DFT results

Task: estimate the r2SCAN result for Li4Ga3Si3O12Cl sodalite (remark: signs depend on the cell's orientation).
Answer: SHG coefficient d14 0.64 pm/V